an extra Mo atom in hydrogenated amorphous silicon nitride (SiN:H) with 20% H, charge +1, mean over cells' lowest sites by r2SCAN meta-GGA (remark: the glass is a bond-switching model) → net spin moment 2.5 μB